compound & space group & system & functional & remark & substitution energy [eV] \\
\hline
triclinic Pt3S2Se8Ta2 & P-1, triclinic & Bi substitutional on Ta (Bi_Ta), 1 in 4 & r2SCAN+rVV10 & doubtful: it includes the strain energy of another functional's geometry & 2.5 \\
orthorhombic Au3Y & Pmmn, orthorhombic & Cu substitutional on Au (Cu_Au) (site 1 of 2), 1 in 24 & PET-MAD-S 1.6 (machine-learned potential) & - & 0.8 \\